Computed values

Crystal & Symmetry & Case & Theory & Remark & Result \\
\hline
equilibrium [Bi(H$_2$O)$_8$]³⁺ + C$_{10}$H$_{12}$N$_2$O$_8$⁴⁻ ⇌ [Bi(C$_{10}$H$_{12}$N$_2$O$_8$)(H$_2$O)$_2$]⁻ + 6 H$_2$O in aqueous solution & - & ligand, in any protonation state: ethylenediaminetetraacetate & PBE0-D3(BJ)/SMD//B3LYP-D4 with 12 explicit outer waters & the same calculation in ωB97M-V/SMD missed its lab check; the method's mean absolute error on like measurements is 3.3 log units & log10 of the stability constant at 25 °C 42.9 \\
shorted Ru(0001)/t-ZrO$_2$(100) (P42/nmc)/Ru(0001) capacitor & - & 8 cation planes thick, clamped to the polar phase's lattice, pseudocubic indices, fourfold axis in the plane along the polar phase's long axis, hcp Ru strained to fit the film, abrupt single-domain model & r2SCAN+rVV10 & not checked against measurements; the electrode is strained by up to 5.5%; the film's middle turned polar & magnitude of the film's internal electric field along the surface normal 1.3 MV/cm \\
ligand-exchange pathway from Sn(CH$_3$)Cl + Al(CH$_3$)$_3$ to Sn(CH$_3$)$_2$ + Al(CH$_3$)$_2$Cl in the gas phase & - & - & PBE0-D3(BJ)//ωB97X-D3(BJ) & not checked against measurements & 298 K reaction enthalpy -6.9 kJ mol⁻¹ \\
hydroxylated ($\bar{1}$11) surface of monoclinic HfO$_2$ with 2.3 terminal and 2.3 bridging OH groups per nm² & - & surface Hf atom (bonded to 6 O, and to O of the adsorbate; 1.6 Å below the adsorbate-free surface's top heavy atom) beside intact adsorbed RuCpEt(CO)2, adsorbate coverage of 0.76 per nm² & PBEsol ΔSCF on r2SCAN+rVV10 geometries & its lab check passed, but had no case like this; its calibration, in a metal, may not carry over; less sure for a transition metal in a compound & BE(Hf 4f7/2) relative to E$_{vac}$ of the surface prior to adsorption (single-line experimental calibration) 21.25 eV \\
CCHCHCHCO_ads on rhodium (100) & - & - & r2SCAN+rVV10//rev-vdW-DF2 & the same calculation in rev-vdW-DF2 missed its lab check & formation energy E$_f$ with respect to gaseous CH$_4$, H$_2$O and H$_2$ 5.14 eV \\
4-layer GaS with AbbA CaaC AccA CbbC stacking & - & stacking sequence read from the bottom up, capital letters denote anions & r2SCAN+rVV10 & - & lattice constant a (taken from the isolated layer and kept fixed) 3.576 Å \\
free-standing (101) slab of polar orthorhombic (Pca21) ZrO$_2$ with 4 cation layers & - & P$_s$ along c, 1×2 surface mesh, O²⁻ added to and removed from the positive and negative faces respectively, 1 each per 74 Å² cell & r2SCAN+rVV10 & not checked against measurements; the bare film is only metastable; it may have no barrier to the lower form; only metastable & reaction energy per pair of charges placed on the surfaces, relative to the clean slab (negative if favourable) -0.506 eV; ionisation energy change ΔIE from the bare film (bulk band-edge reference, two-face average) 0.53 eV \\
SiO$_2$ & P4$_1$2$_1$2 & low cristobalite, [110] uniaxial tensile loading, transverse and shear stresses relaxed & r2SCAN & the structure may change to another form before the highest stress; past the peak, where the crystal may have given way; past the first instability in r2SCAN & true stress at 55% elongation 52.9 GPa \\
cubic Y2O3 & Ia-3 & Bi on Y's site, charge -1, spin 1/2, on the Y site with 6 O at a mean 2.28 Å, about C3 symmetry, nucleus: O with 3 Y at 2.20 to 2.30 Å and 1 Bi at 2.37 Å, 2.37 Å from the atom with the most spin, mean of 3 alike & PBEsol on HSE06 geometries & this charge is never the stable one & isotropic ¹⁷O hyperfine constant A$_{iso}$ -20.3 MHz; axial component of the ¹⁷O hyperfine tensor, (A∥ − A$_{iso}$)/2 -6.52 MHz; C$_Q$(¹⁷O) -2.17 MHz; Voronoi spin population of the atom 0.060 electrons \\
gaseous Ga(OH)(Me-amd)2 & - & name: bis(N,N'-dimethylacetamidinato)(hydroxo)gallium & ωB97M-V//ωB97X-D3(BJ) & - & N 2p component of the MO emptied upon vertical ionization 87 %; H 1s component of the MO emptied upon vertical ionization 10 %; root-mean-square (RMS) radius of the orbital from which the electron is removed in vertical ionization 1.8 Å \\
4H-SiC & P6$_3$mc & aluminum–chlorine complex (Al$_{\mathrm{Si}}$–Cl$_{\mathrm{C}}$), 4H polytype, charge -1, spin 1/2, on the hexagonal site of C and the quasi-cubic site of Si, about C1 symmetry, nucleus: Si with 4 C at 1.88 to 1.90 Å, 2.65 Å from the atom with the most spin & HSE06 & rough, as it's sensitive to the k-mesh; the isotropic part lacks core polarization & weakest principal silicon-29 hyperfine coupling -26.5 MHz; ²⁹Si hyperfine parameter A$_2$ (principal values ordered by magnitude) -26.8 MHz; ²⁹Si HF tensor principal value A$_{ii}$ (largest in magnitude) -30.4 MHz \\
hexagonal wurtzite Al$_{0.67}$Sc$_{0.33}$N(0001) slab between the Ti-terminated (111) surfaces of two TiN electrodes shorted together & - & 8 cation planes thick, ordered alloy with zigzag chains of the rarer cation, rock-salt TiN strained to fit the film, abrupt single-domain model, with 1/3 N removed and 1/3 O added for each outermost cation at its top interface, polarized away from the top interface, planes counted from the interface that the polarization points away from & r2SCAN+rVV10 & not checked against measurements; the electrode is strained by up to 5.6% & avg. cation Bader charge, cation plane no. 7 2.22 e; avg. cation Bader charge, cation plane no. 8 1.73 e \\
HfZrO$_4$ & Pc & rhodium replacing hafnium (Rh$_{\mathrm{Hf}}$), spin state with total moment 2 μB for defect charge +1 and 1 μB for defect charge 0 & DD-r2SCAN & - & E(+/0) - E$_{VBM}$ 1.42 eV; E$_{CBM}$ - E(+/0) 4.91 eV \\
an As vacancy near the interface of pseudomorphic In0.5Al0.5As on In0.5Ga0.5As(001) & - & 3.7 Å into the In0.5Ga0.5As from interface 1, at a site bonded to 2 Ga + 2 In & HSE06 & one site in one model & total spin moment in charge state -2 1 Bohr magnetons; shortest distance between neighboring atoms across the vacancy, Ga-In, charge state -2 2.74 Å; largest atomic Hirshfeld spin population, on Ga, charge state -2 0.17 Bohr magnetons \\
As$_2$Se$_3$ (amorphous) & - & one CO molecule, in the limiting constriction of one cell, whose centre lies 2.23 Å from the nearest atom of the undistorted network, shortest contact 3.00 Å for C···Se & PBE0-D3(BJ) on r2SCAN+rVV10 geometries & not checked against measurements; a learned potential made the glass; a lower path may be missing & gas permeation barrier, taken as the maximum insertion energy along the easiest path through the glass with respect to the free gas 0.73 eV; percolation barrier for diffusion through the glass, measured from the deepest site 0.90 eV \\
hydroxylated α-Al2O3(0001), with 15.3 bridging OH per nm² & - & band of the O-H stretch of OH bonded to two Al (one mode per cell) at the reacting site after the step O-H* + O-Hf(OH)3* → (O)2Hf(OH)2* + H2O (earlier: HfCl4 binds at O-H and loses Cl as HCl, then H2O replaces the grafted group's Cl with OH, releasing HCl (three times)), 1.4 nm² cell & PBEsol & the product may have lower forms & average length of the stretching bonds 0.973 Å \\